Calculated properties

Ni3GeSi5 (No. 44) by r2SCAN -> ΔEf -0.29 eV per atom
Sr2Al2S5 (C2/c) by HSE06 -> calculated energy band gap 4.42 eV
Ga5IrReSi (No. 12) by r2SCAN -> ρ 8.87 g/cm^3, energy above the convex hull of competing phases 107 meV atom⁻¹, E_coh 4.43 eV per atom, D(EF) 0.35 per eV per atom
CsSeS (No. 2) by r2SCAN+rVV10 -> weighted surface energy of the Wulff shape 0.21 J/m^2, area fraction of the dominant facet family in the Wulff shape 26 %, degree of flatness of the equilibrium particle shape 1.05, particle elongation (Gibbs–Wulff construction) 1.22, Wadell sphericity of the Wulff polyhedron 0.91, 5 nm particle formation energy -0.772 eV per atom